Simulation summary

CdBeSe2 [Cm] by DFT-r2SCAN -> bulk elastic modulus 63 GPa
Pd3In intermetallic [Pm-3m, no. 221] by WC -> lowest zone-center optical phonon frequency (negative if imaginary) 124.3 cm-1